{"compound": "ordered Zn0.25Cd0.75S0.5Se0.5", "space_group": "Pm", "method": "Stillinger-Weber (force field)", "Zn2SSe–Cd2SSe mixing energy (R3m endmembers as reference) [meV/atom]": 21.25}